Computed values

- hexagonal GaTe, Ta substituting for Te (TaTe), on 1 of 16 sublattice sites: MACE-MPA-0+D3(BJ) (machine-learned potential) substitutional energy 3.7 eV
- Ti2ZnN (P63/mmc), F substituting for N, 1 in 8: PET-MAD-S 1.6 (machine-learned potential) substitutional energy 1.4 eV
- EuLaI4 (C2/c), Sr substituting for Eu, 1 in 4: DFT (PBEsol) substitutional energy -0.3 eV
- Ga2S2Te (I41md, No. 109), As substituting for Ga (AsGa), on 1 of 12 sublattice sites: MACE-MPA-0 (machine-learned potential) substitutional energy 2.2 eV
- CoGeO6Tl2 (R3, No. 146), Pb substituting for Ge (PbGe), on 1 of 4 sublattice sites: N12 (remark: doubtful: it includes the strain energy of another functional's geometry) substitutional energy 2.9 eV
- In5Ga2As7 (P1), Ge substituting for As (site 7 of 7), 1 in 14: r2SCAN+D3(BJ)-ATM substitutional energy 1.4 eV
- Hf4PdGa (P4/mcc), Cd substituting for Pd, 1 in 4: DFT (PBEsol) substitutional energy 2.0 eV
- BiInSb6Te12 (P1, No. 1), Cd substituting for Sb (CdSb) (site 4 of 6), on 1 of 12 sublattice sites: MS0 (remark: doubtful: it includes the strain energy of another functional's geometry) substitutional energy -0.1 eV